When the band of the antisymmetric C-H stretch of CH3 bonded to C (4 modes per cell) at the reacting site before the step O-H* + (O)2Hf(NEtMe)2* → (O)3Hf(NEtMe)* + HNEtMe (earlier: Hf(NEtMe)4 binds at O-H and loses NEtMe as HNEtMe, then the grafted group loses NEtMe as HNEtMe to another O-H) on amorphous SiO2 with 4.1 OH per nm² (1.5 nm² cell) is calculated with DFT (PBEsol) (remark: one small patch, and a learned potential made the glass), the avg. bond length (stretching bonds) is 1.103 Å.